CrAgGe2 [Cmmm] was studied in DFT (r2SCAN), where its heat of formation equals 0.04 eV/atom.